Q: What does HSE06-D3(BJ) give for the band of the wag of NH2 bonded to Hf and Si (mixed with the rock of NH2 bonded to Si; Si-N stretch of NH2 bonded to Si; the lower in wavenumber of 2 such; one mode per cell) at the reacting site after the step N-H* + HfCl4 → N-HfCl3* + HCl on (101) facet of SiO2 (α-cristobalite) terminated by NH2 at an areal density of 4.9 nm⁻² (1.6 nm² surface cell) (remark: such values missed their lab check in r2SCAN+rVV10; one of several forms of this termination; the product may have lower forms)?
A: The harm. freq. is 912 cm-1.